Calculated properties

compound, space group, system, theory, result
AlBa2BiS5(100) surface, "Pnma, no. 62", "outermost layer S, subsurface Bi", r²SCAN+rVV10, "shift of the outer S atoms toward the vacuum, relative to the slab midplane -0.23 angstrom"
ZrS, P4/nmm, "(111) surface, ending in S over Zr", r²SCAN, "shift of the outer S atoms toward the vacuum, relative to the slab midplane 0.10 angstrom"
H6HfNa2O6(10-11) surface, "R-3, no. 148", "outermost layer H, subsurface O and Na", r²SCAN+rVV10, "shift of the outer H atoms toward the vacuum, relative to the slab midplane 0.43 angstrom"
K2PdBr4 (potassium tetrabromopalladate), "P4/mmm, no. 123", "(110) face, outermost layer a half-occupied layer of K, subsurface Br", r²SCAN+rVV10, "shift of the outer K atoms toward the vacuum, relative to the slab midplane -0.36 angstrom"
CP2Sc5(010) surface, "Pbam, no. 55", "outermost layer Sc, subsurface P", r²SCAN, "shift of the outer Sc atoms toward the vacuum, relative to the slab midplane -0.12 angstrom"
L12 FePt3(110) surface, -, "outermost layer a half-occupied layer of FePt, subsurface 2 Pt", r²SCAN, "shift of the outer Fe atoms toward the vacuum, relative to the slab midplane -0.25 angstrom; shift of the outer Pt atoms toward the vacuum, relative to the slab midplane -0.16 angstrom"
C15 LaNi2(100) surface, "Fd-3m, no. 227", "outermost layer a half-occupied layer of La, subsurface 2 Ni", r²SCAN, "shift of the outer La atoms toward the vacuum, relative to the slab midplane -0.31 angstrom"
AgSTl(101) surface, "Pnma, no. 62", "outermost layer Ag, subsurface Tl2S", r²SCAN, "shift of the outer Ag atoms toward the vacuum, relative to the slab midplane -0.43 angstrom"
NiSb2F8, C2/c, "(11-1) surface, ending in half a plane of F over Sb", r²SCAN+U, "shift of the outer F atoms toward the vacuum, relative to the slab midplane 0.60 angstrom"
La5Rh2, C2/c, "(100) surface, ending in La over Rh", r²SCAN, "shift of the outer La atoms toward the vacuum, relative to the slab midplane -0.14 angstrom"
Gd5V2O12, C2, "(100) surface, ending in 2 Gd over 4 O", r²SCAN+U, "shift of the outer Gd atoms toward the vacuum, relative to the slab midplane -0.25 angstrom"
Sc3IrZn3Ge2, P-62m, "(10-10) surface, ending in Sc over Ge", r²SCAN, "shift of the outer Sc atoms toward the vacuum, relative to the slab midplane -0.17 angstrom"
CCa3Ir2(101) surface, "C2/c, no. 15", "outermost layer Ca, subsurface Ir", r²SCAN, "shift of the outer Ca atoms toward the vacuum, relative to the slab midplane -1.38 angstrom"
Bi2Th(101) surface, "P4/nmm, no. 129", "outermost layer Bi, subsurface Bi and Th", r²SCAN+rVV10, "shift of the outer Bi atoms toward the vacuum, relative to the slab midplane -0.11 angstrom"
CsLaP4O12, P21, "(001) surface, ending in O (out of PO) over P (out of PO) and O", r²SCAN, "shift of the outer O atoms toward the vacuum, relative to the slab midplane -0.03 angstrom"
NiSn6Tm2(001) surface, "Cmmm, no. 65", "outermost layer a half-occupied layer of Tm2Sn2, subsurface NiSn4", r²SCAN, "shift of the outer Tm atoms toward the vacuum, relative to the slab midplane -0.33 angstrom; shift of the outer Sn atoms toward the vacuum, relative to the slab midplane -0.10 angstrom"
FeB-type HfSi, Pnma, "(210) surface, ending in Si over Hf", r²SCAN, "shift of the outer Si atoms toward the vacuum, relative to the slab midplane 0.11 angstrom"
MnPSe3 (manganese phosphorus triselenide), "R-3, no. 148", "(01-12) face, outermost layer a half-occupied layer of Se, subsurface Mn, 2 Se and P", r²SCAN+rVV10, "shift of the outer Se atoms toward the vacuum, relative to the slab midplane -0.01 angstrom"
Heusler Ni2NbGa, Fm-3m, "(100) surface, ending in half a plane of Ni over NbGa", r²SCAN, "shift of the outer Ni atoms toward the vacuum, relative to the slab midplane -0.27 angstrom"
YRhB4, Pbam, "(100) surface, ending in B over B and YRhB", r²SCAN, "shift of the outer B atoms toward the vacuum, relative to the slab midplane -0.31 angstrom"
K4SnO4 (potassium orthostannate), "P-1, no. 2", "(-113) face, outermost layer O, subsurface K", r²SCAN, "shift of the outer O atoms toward the vacuum, relative to the slab midplane -0.38 angstrom"
C6H12ClCuNO5(010) surface, "Cc, no. 9", "outermost layer H, subsurface Cl, O, CuCH2, H, OH, N, O, C, C and C2H2", r²SCAN+rVV10, "shift of the outer H atoms toward the vacuum, relative to the slab midplane 0.03 angstrom"
claudetite II (diarsenic trioxide), "P21/c, no. 14", "(001) face, outermost layer AsO, subsurface AsO and O", r²SCAN+rVV10, "shift of the outer O atoms toward the vacuum, relative to the slab midplane 0.00 angstrom; shift of the outer As atoms toward the vacuum, relative to the slab midplane 0.00 angstrom"
NbRh2(131) surface, "Cmmm, no. 65", "outermost layer Nb, subsurface 4 Rh", r²SCAN, "shift of the outer Nb atoms toward the vacuum, relative to the slab midplane -0.11 angstrom"